1. quartz (silicon(IV) oxide) (P3_221), iridium interstitial defect (Ir_i), global-minimum configuration found for each charge state: DFT-r2SCAN (remark: not checked against measurements) trap level Et − Ev (+/0) 3.07 eV, pressure coefficient of the (+1/0) transition level relative to the valence band maximum 55 meV/GPa, ∂(E_CBM − ε(+1/0))/∂P 38 meV/GPa
2. monoclinic hafnium(IV) oxide (P2_1/c), vanadium on the hafnium site, net magnetization 1 μB (q = +2), 0 μB (q = +1): DD-r²SCAN (remark: the same atoms are lower as another defect; the host itself traps this carrier about as well) trap level Et − Ev (2+/+) 0.79 eV, trap depth Ec − Et (2+/+) 5.79 eV
3. MgO (Fm-3m), Pd on Mg's site, in its lowest form at each charge: DD-r²SCAN (remark: not checked against measurements) trap level Et − Ev (+/0) 2.98 eV, pressure coefficient of the (+1/0) transition level relative to the valence band maximum 15 meV/GPa, ∂(E_CBM − ε(+1/0))/∂P 50 meV/GPa
4. gallium mononitride (GaN), zinc on the gallium site (Zn_Ga): r²SCAN with HSE06 band edges + a polaron self-interaction correction (remark: may be too deep; the host's gap may be too narrow; this method missed its lab check) trap level Et − Ev (0/-) 0.57 eV, trap depth Ec − Et (0/-) 2.65 eV [lab value: GaN (P63mc): defect level above the valence band 1.72 eV (for Zn, acceptor, one of four Zn-related levels), defect level above the valence band 0.37 eV (for Zn, acceptor, one of five Zn levels)]
5. β-trisilicon tetranitride (P6_3/m), cerium on the silicon site (Ce_Si): DFT-HSE06 (remark: less sure for a partly filled d or f shell; the carriers may be the host's own; a charge may not be stable; the host's gap may be too narrow; not checked against measurements) trap level Et − Ev (+/0) 0.13 eV, trap depth Ec − Et (+/0) 5.64 eV
6. corundum (aluminum(III) oxide), phosphorus on the aluminum site (P_Al), net magnetization 0 μB (q = -2), 1 μB (q = -3): DFT-r2SCAN (remark: one charge is never the lowest (negative U); this method missed its lab check) trap level Et − Ev (2-/3-) 6.45 eV, trap depth Ec − Et (2-/3-) 0.71 eV
7. 4H-carborundum (P6_3mc), molybdenum on the silicon site (Mo_Si), k configuration on the Si sublattice, M(q = +2) = 0 μ_B, M(q = +1) = 1 μ_B: DFT-HSE06 trap level Et − Ev (2+/+) 0.55 eV, trap depth Ec − Et (2+/+) 2.59 eV
8. an adatom of Ti on free-standing monolayer GaSe: r²SCAN+rVV10 with spin–orbit coupling (remark: the same atoms are lower as another defect; such values missed their lab check) trap level Et − Ev (+/0) 0.67 eV, trap depth Ec − Et (+/0) 1.90 eV, (+1/0) charge transition level relative to the vacuum level -5.39 eV, trap level Et − Ev (0/-) 2.03 eV, trap depth Ec − Et (0/-) 0.54 eV, (0/-1) charge transition level relative to the vacuum level -4.03 eV
9. InAl7N8 (Cm), W on Al's site, an ordered alloy, on the 4b site with 4 N neighbours at a mean 1.90 Å: DFT-HSE06 (remark: spin-orbit coupling matters here, and is left out; less sure for a partly filled d or f shell; the host's gap may be too narrow) trap level Et − Ev (0/-) 4.39 eV, trap depth Ec − Et (0/-) 0.16 eV
10. Fe on Mo's site in free-standing monolayer 2H-MoTe2: dielectric-dependent range-separated hybrid r²SCAN (remark: such values missed their lab check) trap level Et − Ev (2+/+) -0.08 eV, trap depth Ec − Et (2+/+) 1.98 eV, (+2/+1) charge transition level relative to the vacuum level -5.48 eV, trap level Et − Ev (+/0) 0.51 eV, trap depth Ec − Et (+/0) 1.39 eV, (+1/0) charge transition level relative to the vacuum level -4.88 eV
11. ordered GeSe0.75S0.25 (P-1), carbon on the germanium site (C_Ge), chemically ordered alloy, 2i site, 3 Se neighbors, mean bond length 2.55 Å: DD-RSH-CAM trap level Et − Ev (+/0) 0.62 eV, trap depth Ec − Et (+/0) 0.80 eV
12. cubic SrTiO3 (Pm-3m), C on O's site: r²SCAN with HSE06 band edges (remark: the host's gap is unsure) trap level Et − Ev (4+/2-) 2.59 eV, trap depth Ec − Et (4+/2-) 0.74 eV
13. HfSiO4 (I41/amd), interstitial Cl: DFT-HSE06 (remark: a lower state may be missing; the guest may have taken a host atom's site; the host's gap may be too narrow; this method missed its lab check) trap level Et − Ev (-/3-) 5.98 eV, trap depth Ec − Et (-/3-) 1.24 eV
14. cubic BAs (F-43m), interstitial Zn: r²SCAN with HSE06 band edges (remark: a lower state may be missing) trap level Et − Ev (2+/+) 1.21 eV, trap depth Ec − Et (2+/+) 0.62 eV
15. Cl on S's site in free-standing monolayer SnS (puckered): r²SCAN+rVV10 with spin–orbit coupling (remark: depends on the cell's size; a carrier spreads over the cell; one charge is never the lowest in HSE06 (negative U); such values missed their lab check) trap level Et − Ev (+/0) 1.50 eV, trap depth Ec − Et (+/0) 0.29 eV, (+1/0) charge transition level relative to the vacuum level -3.46 eV, trap level Et − Ev (0/-) 1.61 eV, trap depth Ec − Et (0/-) 0.17 eV, (0/-1) charge transition level relative to the vacuum level -3.35 eV
16. cubic scandium sesquioxide (Ia-3), boron on the oxygen site (B_O): DFT-HSE06 (remark: an unsure finite-size correction; a charge may not be stable; the host's gap may be too narrow) trap level Et − Ev (5+/4+) 2.96 eV, trap depth Ec − Et (5+/4+) 2.76 eV
17. wurtzite CdSe (P63mc), Sb on Cd's site: G0W0@r²SCAN + r²SCAN+rVV10 relaxation energies (remark: spin-orbit coupling matters here, and is left out; a charge may not be stable; not converged with the cell's size; not checked against measurements) trap level Et − Ev (2+/+) 0.32 eV
18. wurtzite AlN (P63mc), interstitial Pt: r²SCAN with HSE06 band edges (remark: a lower state may be missing; not converged with the cell's size; spin-orbit coupling matters here, and is left out; less sure for a partly filled d or f shell; the host's gap may be too narrow) trap level Et − Ev (0/2-) 5.23 eV, trap depth Ec − Et (0/2-) 0.36 eV
19. bixbyite diindium trioxide (Ia-3), bismuth on the indium site (Bi_In), global-minimum configuration found for each charge state: DFT-r2SCAN (remark: not checked against measurements) trap level Et − Ev (+/0) 1.12 eV, pressure coefficient of the (+1/0) transition level relative to the valence band maximum 17 meV/GPa, ∂(E_CBM − ε(+1/0))/∂P 17 meV/GPa
20. zirconium(IV) oxide (ZrO2) (P4_2/nmc), chromium on the zirconium site (Cr_Zr): r²SCAN with HSE06 band edges (remark: less sure for a partly filled d or f shell; a charge may not be stable; the host's gap may be too narrow; this method missed its lab check) trap level Et − Ev (2+/+) 1.80 eV, trap depth Ec − Et (2+/+) 3.91 eV, trap level Et − Ev (+/0) 1.94 eV, trap depth Ec − Et (+/0) 3.77 eV
21. zinc-blende AlAs (F-43m), interstitial Mg: r²SCAN with HSE06 band edges (remark: a lower state may be missing; the guest may have taken a host atom's site) trap level Et − Ev (2+/0) 1.75 eV, trap depth Ec − Et (2+/0) 0.34 eV
22. substitutional Fe–S vacancy complex, with Fe at the Mo site, in freestanding monolayer 2H-MoS2: rev-vdW-DF2 (remark: its spin or shape changed in this method; such values missed their lab check) trap level Et − Ev (+/0) 0.14 eV, trap depth Ec − Et (+/0) 1.59 eV, (+1/0) charge transition level relative to the vacuum level -6.02 eV
23. 1T-hafnium(IV) sulfide, arsenic on the hafnium site (As_Hf): DD-RSH-CAM (remark: may be too shallow; a less sure level; this method missed its lab check) trap level Et − Ev (0/-) 0.51 eV, trap depth Ec − Et (0/-) 1.53 eV
24. elemental silicon (Si), zinc interstitial defect (Zn_i), net magnetization 1 μB (q = +1), 0 μB (q = 0): DFT-HSE06 trap level Et − Ev (+/0) 0.72 eV, trap depth Ec − Et (+/0) 0.42 eV
25. zirconium(IV) silicate (ZrSiO4) (I4_1/amd), phosphorus on the zirconium site (P_Zr): DD-RSH-CAM (remark: this method missed its lab check) trap level Et − Ev (+/-) 3.72 eV, trap depth Ec − Et (+/-) 4.26 eV
26. GeSi3 (P-4m2), Se on Ge's site, an ordered alloy: DFT-HSE06 (remark: a less sure level; a charge may not be stable; this method missed its lab check) trap level Et − Ev (2+/+) 0.41 eV, trap depth Ec − Et (2+/+) 0.51 eV
27. zinc monoxide (ZnO), hydrogen on the oxygen site (H_O): r²SCAN with HSE06 band edges + a hydrogenic model with r²SCAN's band mass (remark: the host's gap may be too narrow; this method missed its lab check) trap level Et − Ev (+/0) 2.51 eV, trap depth Ec − Et (+/0) 0.03 eV [lab value: ZnO (wurtzite, P63mc): defect level below the conduction band 47 meV (for H, donor, O site, liquid-helium temperature)]
28. free-standing TiS3 monolayer with an O adatom: r²SCAN+rVV10 (remark: the same atoms are lower as another defect; such values missed their lab check) trap level Et − Ev (+/0) -0.07 eV, trap depth Ec − Et (+/0) 0.59 eV, (+1/0) charge transition level relative to the vacuum level -5.66 eV
29. freestanding monolayer h-BN with Cr substituted at the B site: rev-vdW-DF2 (remark: such values missed their lab check) trap level Et − Ev (+/0) -0.14 eV, (+1/0) charge transition level relative to the vacuum level -6.11 eV, trap level Et − Ev (0/-) 4.24 eV, (0/-1) charge transition level relative to the vacuum level -1.74 eV
30. gallium monoarsenide (GaAs), strontium on the gallium site (Sr_Ga): DD-RSH-CAM (remark: not converged with the cell's size; spin-orbit coupling matters here, and is left out; a lower state may be missing; a charge may not be stable; this method missed its lab check) trap level Et − Ev (+/0) 0.06 eV, trap depth Ec − Et (+/0) 1.52 eV
31. CaF2 (Fm-3m), Ge on Ca's site: r²SCAN with HSE06 band edges (remark: an unsure finite-size correction; a charge may not be stable; the host's gap may be too narrow) trap level Et − Ev (2-/3-) 8.18 eV, trap depth Ec − Et (2-/3-) 1.27 eV
32. ordered Hf0.5Zr0.5O2 (P2_1), hydrogen on the oxygen site (H_O), ordered alloy structure, 2a position with a local environment of 2 Zr, 1 Hf and 1 O, site–neighbour distances averaging 2.21 Å: DFT-HSE06 (remark: the carriers may be the host's own; the host's gap may be too narrow; this method missed its lab check) trap level Et − Ev (+/-) 4.97 eV, trap depth Ec − Et (+/-) 0.77 eV